DFT results

Compound, Symmetry, Functional, Mean atomic volume [Å³/atom]
BiMgBaH, P4/nmm, vdW-DF3-opt1, 25.5